crystal, symmetry, system, theory, WF [eV]
CdInSbS(0001) slab, R3m, "outermost layer Sb, subsurface In", r²SCAN+rVV10, 5.72